Calculated properties

When undoped B (phase not stated) is measured, the band gap is 1.55 eV (298 K). At the PBE0 level, substitutional cobalt (7-fold site) in alpha-B (1 of 48 replaced) shows a computed largest energy gap near the Fermi level of 2.404 eV and a computed energy gap between occupied and unoccupied states of 2.404 eV.